Simulation summary

gaseous AsEt, name: ethylarsenic
functional: ωB97X-D3(BJ)
distance from central As to ligand C: 1.963 Å

gaseous As(CF3)3
functional: PBE0-D3(BJ)
r(As-C) between the central atom and the ligand: 2.021 Å
IAO net atomic charge on the central arsenic atom: 0.43 e
Bader charge of the central As atom: 0.97 e